formula	system	method	remark	oxygen-17 quadrupolar coupling C_Q [MHz]	EFG asymmetry parameter η
a-In–Ga–Zn–O with cation ratio In:Ga:Zn = 2:1:1	O atom (bonded to 1 In, 1 Ga and 1 Zn; 2.79 Å from the defect) at interstitial H (charge -1; as H on metal; nearest metals Ga at 1.6 Å, In at 2.6 Å, Ga at 2.7 Å, Zn at 2.7 Å and Ga at 2.8 Å)	r2SCAN	such values missed their lab check; a learned potential made the glass; usually not the lowest form at this charge	5.63	0.20